Calculated properties

Crystal & System & Method & Closest Mo-Cu separation at the solute atom [angstrom] & net Bader charge of the Mo solute [e] & Hirshfeld-projected local moment on the Mo impurity atom [μB] & V$_{Voronoi}$ of the Mo solute [Å³] \\
\hline
Mo solute at the Σ3 (111)[1-10] STGB in fcc Cu & lowest-energy site, one solute atom per 0.66 nm² & DFT-r2SCAN & 2.57 & 0.57 & 0.00 & 12.0 \\